Computed values

PBEsol+DMFT predicts that CoInNi2Sb (P-6m2, No. 187) (+0.75% uniaxial strain along [1-100]) has a largest lasting moment of a d shell in the paramagnet of 0.235 μB, a largest instantaneous moment of a d shell of 1.350 μB and a mass enhancement of the quasiparticles of 1.485.

r2SCAN+rVV10 predicts that Ni2SSe2 (R-3m, No. 166) (at 1.5 GPa) has a density of states within about 0.2 eV of the Fermi level of 0.602 states/eV per atom.

TM predicts that Al2Ge3 (Fmmm, No. 69) has a density of states within about 0.2 eV of the Fermi level of 0.455 states/eV per atom.

DFT (r2SCAN) predicts that CoNi3Si4 (Pmc21, No. 26) (-4.5% biaxial strain in the (001) plane, other dimensions held) has a mean distance to the nearest neighbour of 2.209 Å, a shortest distance from Ni to its first shell of neighbours of 2.217 Å and a longest distance from Ni to its first shell of neighbours of 2.666 Å.

DFT (r2SCAN) predicts that Ag2Cu3Ru (P3m1, No. 156) (-1.2% biaxial strain in the (0001) plane) (remark: doubtful) has a magnetic moment of 0.17 μB/atom.

DFT (r2SCAN) gives Na2Ba2UO2S4 (P-1) (+4.5% biaxial strain in the (001) plane) a lowest optical phonon at the zone centre (negative if imaginary) of 75.29 cm⁻¹, a mean electronic relative permittivity of 4.523 and a long-wavelength refractive index (mean over directions) of 2.127.

hybrid DFT (HSE06) predicts that CdGa2S2Se2 (P1, No. 1) has a formation energy of -0.78 eV/atom.

DFT (r2SCAN) predicts that Sn3Te4 (R-3m, No. 166) (remark: doubtful: it includes the strain energy of another functional's geometry) has a formation energy of -0.21 eV/atom.

DFT (r2SCAN) gives Be4CdSTe6Zn2 (Cm, No. 8) a formation energy of -0.54 eV/atom.

revTPSS predicts that AsCd3Cl3 (Pm, No. 6) (remark: doubtful: it includes the strain energy of another functional's geometry) has a formation energy of -0.66 eV/atom.

hybrid DFT (HSE06) gives Ru3Pt2PdNi6 (Pmm2) (remark: doubtful: it includes the strain energy of another functional's geometry) a formation energy of 0.29 eV/atom.

DFT (PBEsol) gives Co2Ga2IrNi3 (P-4m2, No. 115) a density of 11.19 g/cm³, a mean distance to the nearest neighbour of 2.496 Å, a lattice constant a of 3.648 Å, a lattice constant c of 6.977 Å and a mean distance from the Co site to its 12 nearest neighbours of 2.542 Å.

DFT (r2SCAN) predicts that Hg5MgTe6 (P3m1, No. 156) (+1% uniaxial strain along [11-20]) has a mean transverse strain of -0.355 %.

DFT (PBEsol) predicts that MnRhNiAl (Pmmm) has a formation energy of -0.47 eV/atom.

DFT (r2SCAN) predicts that Pb6Se5S (P-62m) has a lattice constant a of 7.359 Å, a lattice constant c of 7.519 Å, a density of 7.864 g/cm³ and a mean distance to the nearest neighbour of 3.063 Å.

DFT (PBEsol) predicts that Pt2ZnSi2 (P-3m1) (at 8 GPa) has a volume of 14.8 Å³/atom.

MS-B86bl predicts that CsTlZn2P2 (P-3m1) has a formation energy of -0.18 eV/atom.

PET-OMat-S (machine-learned potential) predicts that CoN2O8Sr2 (C2/m, No. 12) (at 4 GPa) has a volume of 12.7 Å³/atom.

DFT (PBEsol) predicts that Gd2O3 (P63/mmc, No. 194) has a bulk modulus of 136 GPa. As measured, Gd2O3 (cubic C-type, Ia-3) has a bulk modulus of 134 GPa (pressure derivative fixed at 4).

optB88-vdW predicts that Cd2Sb2Zn (P3m1, No. 156) has a density of states within about 0.2 eV of the Fermi level of 0.294 states/eV per atom.

DD-RSH-CAM gives C20H14N2O8 (P-1) (at 2 GPa) a calculated band gap of 4.01 eV.

r2SCAN-L gives GeHf2Pt (P21/m, No. 11) a density of states within about 0.2 eV of the Fermi level of 0.596 states/eV per atom.

HSE06+D3(BJ) gives C18H4Br4N4S4 (P-1, No. 2) (remark: doubtful) an electron effective mass of 1.31 m_e.

CHGNet 0.3.0 (machine-learned potential) predicts that As3LiO8 (C2/m, No. 12) (+3% biaxial strain in the (001) plane) has a volume of 12.7 Å³/atom.